Calculated properties

Compound; Space group; Functional; Density of states within about 0.2 eV of the Fermi level [states/eV per atom]; Mean Fermi velocity [10⁵ m/s]; Spin polarisation near the Fermi level [%]; Largest spin moment on one atom [μB]
tetragonal C2 Cr1 Ta1; P4/mmm; WC; 0.568; 3.217; 44.97; 2.046